{"compound": "tetragonal CaHf2O6Sr", "space_group": "P4/mmm", "system": "on the lattice of SrCaPb2O6", "method": "PBEsol", "calculated VBM–CBM gap [eV]": 3.48}